TiO₂:Ta (rutile, 4 Ta_Ti and 1 V_Ti in 12 formula units), lowest arrangement found, stress-free, space group Pm, the ideal rutile cell's axes a ≤ b, single domain at 0 K and fixed strain; r²SCAN+rVV10 with PBEsol's Born charges and ε∞ (remark: this method missed its lab check; the rutile cell can't hold a distortion that may lower it; functionals disagree on whether it's polar; undoped rutile TiO2 comes out much too soft); secant permittivity along c between ±1 MV/cm: 149; induced polarisation along the c axis at 1 MV/cm: 13.06 μC/cm²; energy-storage density W at E = 1 MV/cm (E ∥ c): 4.89 J/cm³
gas-phase reaction e + AlF(NH₂)₂ → NH₂⁺ + AlF(NH₂) + 2e; B2GP-PLYP-D3(BJ)//ωB97X-D3(BJ) (remark: not checked against measurements); Eth (thermochemical, 0 K): 15.64 eV
amorphous InGaZnO_x (In/Ga/Zn molar ratio 1/3/6), Ga atom (bonded to 5 O; 3.55 Å from the defect) at interstitial H (charge +1; as a hydroxyl; nearest metals Zn at 2.5 Å, In at 2.5 Å, Zn at 2.8 Å, In at 2.8 Å and Zn at 2.8 Å); LAK on r²SCAN geometries (remark: such values missed their lab check; a learned potential made the glass); quadrupole interaction constant C_Q of the ⁷¹Ga nucleus: 20.5 MHz
Pca2₁ Hf₀.₅Zr₀.₅O₂ with 3.12% Ge on the cation sites, mechanically free, single Zr₁₆Hf₁₅GeO₆₄ SQS, monodomain, long axis as 1, polarization as 3, sign of P taken from the fluorite reference; r2SCAN (remark: not checked against measurements); elastic constant C44: 87 GPa; elastic constant C55: 78 GPa; elastic constant C66: 118 GPa
ZrHfO₄ (space group Pc), W on the Hf site, spin-polarized, total moment 1 μB at charge state -5 and 0 μB at charge state -6; HSE06 (remark: one charge is never the lowest (negative U); the same atoms are lower as another defect; an unsure charge correction; the host itself traps this carrier about as well); (5−/6−) level relative to the valence band maximum: 5.46 eV; (5−/6−) level's depth below the conduction band minimum: 0.16 eV
CH2C(O)CC(CH)O adsorbed on Mo(110); rev-vdW-DF2; shortest interfacial C–Mo bond, adsorbate C to surface Mo: 2.21 Å; shortest interfacial O–Mo bond, adsorbate O to surface Mo: 2.15 Å; longest C-C bond length in the adsorbate: 1.47 Å; maximum C–O bond distance in the adsorbate: 1.41 Å
gaseous ScH2(NH2), name: amidodihydridoscandium; CCSD(T)//ωB97X-D3(BJ) (remark: not checked against measurements); vertical IP: 9.64 eV; adiabatic ionisation energy to the rearranged cation: 7.13 eV; vertical EA: 0.20 eV; adiabatic electron affinity (AEA): 0.50 eV; vertical detachment energy of the anion: 0.66 eV
amorphous SiO₂ with 4.1×10¹⁴ OH/cm², reaction Mo(CO)6 → Mo(CO)5* + CO at a full inhibitor layer of butylphosphonic acid (bound by BuPO3H2 + OH* → PC4H10O3* + H2O; 3.4 per nm²), less one molecule per cell,, 1.45 nm² supercell; r²SCAN+rVV10 (remark: not checked against measurements; one patch of a glass that a learned potential made; the slab has a lower form); adsorbed-product state energy with respect to the isolated reactants: 0.94 eV; reaction energy including product desorption, relative to the separated reactants: 1.09 eV
near-interface V_O at the 4H-SiC(0001)/Al₂O₃ interface, 0.8 Å into the amorphous Al2O3 from interface 1, the Si face, (0001), of 4H-SiC against Al2O3, total charge 0, reaction: the O vacancy + H2 → 2 H on its cations; r2SCAN (remark: one path at one site in one model; not checked against measurements); forward activation energy: 1.00 eV; activation energy for the reverse reaction, Ea,r: 1.41 eV; reaction energy: -0.41 eV
near-interface Si dangling bond with two O and one Si back-bonds at SiO₂ on Si(110), 1.4 Å into the amorphous SiO2 from interface 1, total charge 0, reaction: Si• + HF → Si-F + H; r²SCAN + transition-state theory with a kT/h prefactor (remark: one path at one site in one model; the released atom ends up bonded, not free; more than one step, with one saddle converged; not checked against measurements); log₁₀ of the forward reaction rate (s⁻¹) including zero-point energy at 125 °C: 10.8; log₁₀ of the forward reaction rate (s⁻¹) including zero-point energy at 400 °C: 11.9; log10 of the reverse-reaction rate per second with zero-point vibrational energy correction, 125 °C: -6.5; log10 of the reverse-reaction rate per second with zero-point vibrational energy correction, 400 °C: 1.7
amorphous InGaZnO_x (In/Ga/Zn molar ratio 2/2/1), 98 O atoms, pristine, quenched model 7; r2SCAN (remark: not checked against measurements; a learned potential made the glass); mean initial-state ΔEB(O 1s) of the 6 atoms bonded to 1 In, 1 Ga and 1 Zn (vs. mean of all O): -0.38 eV; mean initial-state ΔEB(O 1s) of the 4 atoms bonded to 1 In, 1 Ga and 2 Zn (vs. mean of all O): 0.22 eV
gas-phase dissociative ionization e⁻ + AlH2(OMe) → AlH(OMe) + H⁺ + 2 e⁻; r²SCAN-D4//ωB97X-D3(BJ) (remark: not checked against measurements); Eth (thermochemical, 0 K): 17.00 eV
amorphous form of Ga₂O₃, O atom (neighbours Ga at 1.87 Å (which has 3 O), Ga at 1.95 Å (5 O), Ga at 1.95 Å (4 O); 1.91 Å from the defect) at an O vacancy holding one H (charge 0; as H on metal; the missing O was bonded to 3 Ga; nearest metals Ga at 1.2 Å, Ga at 1.8 Å, Ga at 2.5 Å, Ga at 3.1 Å and Ga at 3.2 Å); HSE06 on r²SCAN geometries (remark: a learned potential made the glass; this form is never the stable one in HSE06); integrated s spin density within the atom's PAW sphere: 0.004 electrons; p spin population ρp inside the atom's PAW sphere: 0.073 electrons
interstitial Cl in a non-crystalline In-Ga-Zn mixed oxide (In:Ga:Zn = 4:2:3 by moles of metal), where at net charge -1 it sits as a chloride ion forming 2.39 Å, 2.44 Å and 2.54 Å Cl–Zn bonds, electron chemical potential at the CBM, referred to (1/2)Cl₂; HISS (remark: a learned potential made the glass; not checked against measurements; one site in one model); E_form, charge state -1: -1.18 eV
the first intermediate in the aqueous cleavage of the Si-O bond of Si(OH)3-OB(OH)2 (a cluster model of borosilicate glass) by HF, 3 further explicit waters, etchant at 1 mol/L, associative path; at this point: adduct; ωB97M-V/SMD//B3LYP-D4; Si–O(leaving group) Wiberg bond index: 0.53; q_IAO(central Si): 1.92 e; IAO charge on the leaving O: -0.88 e; Wiberg index of the Si–F bond just formed: 0.48
AlRh (space group Pm3̄m), free-standing (100) slab, 1.04 nm thick,, 7 atomic planes, top and bottom surfaces terminated by aluminum; RPBE on rescaled r²SCAN geometries (remark: the relaxation wasn't fully converged; functionals differ widely on its moments); N(EF): 0.737 states/(eV atom)
GaN (wurtzite), Zn content 25% and Zr content 25% of cation sites, fully relaxed, one Ga₂₄Zn₁₂Zr₁₂N₄₈ SQS, uniform switching through the layered hexagonal (P6_3/mmc) structure; r²SCAN+rVV10; average displacement of the anions with respect to the cations: 1.164 Å; mean effective charge of an anion over its switching displacement: -2.97 e
aqueous cleavage of the Ge-H bond of GeH(GeH3)2-H (a cluster model of germanium) by water (helped by HF), direct mechanism with no adduct intermediate, 3 additional explicit waters, etchant concentration 1 mol/L; r²SCAN-D4/SMD//B3LYP-D4 (remark: this method missed its lab check; ωB97M-V's barriers for Ge and SiGe are far above those from measured etch rates); Gibbs free energy barrier at 25 °C (largest rise from the reactants or any preceding minimum): 142.3 kJ/mol; log10 of the Eyring rate constant per bond (s⁻¹) at 25 °C and 1 M etchant: -12.1
P4mm KNbO₃(001) slab between two SrO-terminated SrNbO₃(001) electrodes held at the same potential, film: 17 cation layers, termination: NbO₂, electrodes: SrNbO₃ (cubic perovskite) strained to the film, model: abrupt single-domain; r²SCAN+rVV10 (remark: not checked against measurements); through-thickness strain in the middle of the film relative to bulk strained to the same in-plane lattice: -0.8 %; bulk-averaged out-of-plane polar cation–anion offset Δz_bulk: 0.14 Å
the reaction CNC(CH3)(O)NC* → CH3C(O)NC* + CN* on Rh(111); rev-vdW-DF2 (remark: not checked against measurements); reaction energy relative to isolated adsorbed species, without coadsorbate interactions: -0.79 eV
gaseous W(CO)4(PF3), name: tetracarbonyl(trifluorophosphine)tungsten; binary-encounter-Bethe (BEB) theory on Hartree-Fock orbitals with an ωB97M-V threshold (remark: not checked against measurements; its ionization threshold is unsure; Hartree-Fock's electronic state may differ from DFT's); total cross section for ionization by electron impact at 10 eV: 0.640 Å²; total cross section for ionization by electron impact at 12 eV: 1.61 Å²; total cross section for ionization by electron impact at 15 eV: 2.88 Å²; total cross section for ionization by electron impact at 20 eV: 5.35 Å²; total cross section for ionization by electron impact at 30 eV: 11.4 Å²; total cross section for ionization by electron impact at 50 eV: 17.3 Å²
GaP, P vacancy, charge 0, spin 1/2, about Cs symmetry, nucleus: Ga with 3 P at 2.38 to 2.48 Å, 3.64 Å from the atom with the most spin; r²SCAN on HSE06 geometries (remark: this charge is never the stable one; the isotropic part lacks core polarization; in a test radical the isotropic part was over 25% off the all-electron value); isotropic hf interaction constant a of ⁶⁹Ga: 810 MHz; dipolar hyperfine coupling T(⁶⁹Ga) (A∥ = A_iso + 2T): 25.6 MHz
amorphous InGaZnO_x (In/Ga/Zn molar ratio 3/1/2), O atom (bonded to 2 In and 1 Zn at 1.96 to 2.07 Å), pristine, quenched model 4; r2SCAN (remark: such values missed their lab check; a learned potential made the glass); ¹⁷O quadrupolar coupling constant C_Q: -4.25 MHz; quadrupolar asymmetry parameter ηQ: 0.62
non-crystalline InGaZnO₄ formed by cooling at 3 kelvin per picosecond, O atom (neighbours Ga at 1.82 Å (which has 3 O), Zn at 1.96 Å (4 O), In at 2.19 Å (5 O); 1.95 Å from the defect) at an O vacancy (charge +1; the missing O was bonded to 3 Ga; nearest metals Ga at 1.9 Å, Ga at 1.9 Å, Ga at 2.2 Å, Ga at 2.9 Å and Zn at 3.4 Å); LAK on r²SCAN geometries (remark: not checked against measurements; a learned potential made the glass; this form is never the stable one in HSE06); ¹⁷O isotropic hfcc: -33.4 MHz; ¹⁷O hyperfine coupling Axx (smallest-magnitude principal value): -20.3 MHz; intermediate-magnitude principal component of the oxygen-17 hyperfine interaction: -21.0 MHz; ¹⁷O hyperfine coupling Azz (largest-magnitude principal value): -58.8 MHz
amorphous InGaZnO_x (In/Ga/Zn molar ratio 2/3/1), Ga atom (neighbours O at 1.82, 1.83 and 1.88 Å; H at 1.54 Å; nearest metal Ga at 2.95 Å; 1.54 Å from the defect) at an O vacancy holding one H (charge -1; as H on metal; the missing O was bonded to 1 In and 2 Ga; nearest metals Ga at 1.8 Å, Ga at 1.8 Å, In at 2.1 Å, Ga at 3.6 Å and Ga at 3.6 Å); r2SCAN (remark: not checked against measurements; a learned potential made the glass; it may ionize in a larger cell; metals trap two of the electrons, and in HSE06 such forms are almost never as stable as charge +1; without the cell's charged background, about 0.2 eV higher per unit of positive charge; with the core hole its sign may differ); initial-state contribution to the Ga 1s binding energy shift from the average over Ga atoms in the defect-free film: -0.24 eV; Ga 1s BE shift (initial state only, same atom, defective minus pristine): -0.15 eV
Ge(100)-(2×1), with one H on each dimer atom, band of the Ge-H stretch of GeH bonded to three Ge (4 modes per cell) at the reacting site before the step Ge-H* + Hf(NMe2)4 → Ge-Hf(NMe2)3* + HNMe2, 1.3 nm² cell; PBEsol; avg. bond length (stretching bonds): 1.549 Å
product-side complex on the gas-phase silylation pathway from Ir(CH₂CHCH₂)(CO)₃ + Si₂H₆ to Ir(SiH₃)(CO)₃ + SiH₃CH₂CHCH₂, spin singlet; ωB97X-D3(BJ); ΔS with respect to the free reactants at 298 K and 1 bar: -169.9 J/(mol K); q_Hirshfeld (first reactant fragment): 0.06 e
gas-phase dissociative electron attachment e⁻ + Ni(CO)3(SMe2) → Ni(CO)2(SMe2)⁻ + CO; PBE0-D3(BJ)//ωB97X-D3(BJ) (remark: not checked against measurements; the double hybrid and the other functionals disagree); Eth (thermochemical, 0 K): 0.81 eV
Cl substituting for Ni at the Σ5 (210)[001] symmetric tilt grain boundary in CsCl-type NiAl, 1.36 solute atoms per nm²; RPBE (remark: not checked against measurements); segregation energy from the same sort of site in bulk NiAl (negative if bound) at the most stable site: -1.19 eV
gaseous InEt2(hmds)⁺, doublet, cation of: (bis(trimethylsilyl)amido)diethylindium (INCA-1); ωB97X-D3(BJ); Hirshfeld charge of the indium atom: 0.62 e; Hirshfeld group charge per CH2CH3 unit: -0.06 e; Hirshfeld charge on the bis(trimethylsilyl)amido ligand: 0.49 e; Hirshfeld spin density on In: 0.02; Hirshfeld spin population on each ethyl ligand: 0.02; Hirshfeld spin population on the bis(trimethylsilyl)amido ligand: 0.95
wurtzite-type Zn₀.₆₇Mg₀.₃₃O containing Ti at 2.08% of cation sites and charge-balancing cation vacancies at 2.08% of cation sites, zero stress, single Zn₃₀Mg₁₆TiO₄₈ SQS, monodomain state; r²SCAN+rVV10 (remark: not checked against measurements); piezoelectric modulus e33: 1.49 C/m²; piezoelectric modulus e31: -0.60 C/m²; piezoelectric modulus e15: -0.44 C/m²; e31,f: -1.50 C/m²
TiSi2 (space group Cmcm), randomly placed Si vacancies, 6.1 per 100 lattice sites, or 9% of the Si sites; PBEsol; minimum Ti–Ti nearest-neighbor distance: 3.10 Å; shortest Ti–Si distance: 2.48 Å; minimum Si–Si nearest-neighbor distance: 2.33 Å